The reaction Ru(tmm)(CO)3 → Ru(tmm)(CO)2* + CO* (Ru(tmm)(CO)3 = tricarbonyl(trimethylenemethane)ruthenium) at a full inhibitor layer of diethyl disulfide (bound by Et2S2 → 2 C2H5S*; 2.5 per nm²), less one molecule per cell, on clean ruthenium (0001) surface (simulation cell cross-section 1.57 nm²) was studied in r2SCAN+rVV10 (remark: not checked against measurements; from a constrained structure, not a true saddle; the inhibitors move aside, over an unknown barrier), where its transition-state energy (relative to the separated reactants) equals -3.34 eV and its shift of the transition-state energy by the inhibitor (inhibited less uninhibited surface, each at its best site) equals 0.60 eV.
The reaction Al(iBu)3 → AlC8H18* + C4H8* + H* (in which further bonds part too; Al(iBu)3 = triisobutylaluminium) on clean copper (111) surface (simulation cell cross-section 1.48 nm²) was studied in optB88-vdW//r2SCAN+rVV10 (remark: r2SCAN+rVV10 missed its lab check on barriers; a lower path may exist), where its activation barrier (from the adsorbed state) equals 0.95 eV and its transition-state energy (relative to the separated reactants) equals -0.61 eV.
Within rev-vdW-DF2//r2SCAN+rVV10, the reaction Co(CO)2* + H2 → Co(CO)(H2)* + CO on TiN(111), with a full layer of O in the places of the next N, and H on one O in three, carrying the product of O-H* + CoCp(CO)2 → O-Co(CO)2* + CpH (simulation cell cross-section 0.93 nm²) (remark: not checked against measurements; the precursor's own reaction is doubtful) is found to have a transition-state energy (relative to the separated reactants) of 0.83 eV, a reaction energy (from the separated reactants to the adsorbed products) of 0.80 eV, a reaction energy (from the separated reactants to the separated products) of 1.08 eV and a desorption energy of the gaseous product of 0.28 eV.
Within transition-state theory on ωB97M-V//r2SCAN+rVV10, the reaction Ru(dmpd)* + H2 → RuH* + Hdmpd on methylated amorphous SiO2 (a model of SiOCH), with 2.8 Si-CH3 and 1.4 OH per nm², carrying the product of O-H* + Ru(dmpd)2 → O-Ru(dmpd)* + Hdmpd (surface cell area 1.45 nm², p = 10 Pa) (remark: not checked against measurements; one patch of a glass that a learned potential made; the precursor's own reaction is doubtful; the slab may have a lower form) is found to have a Arrhenius activation energy of desorption of the gaseous product (250 °C) of 3.00 eV and a log10 of the rate constant of desorption of the gaseous product in s⁻¹ (250 °C) of -8.0.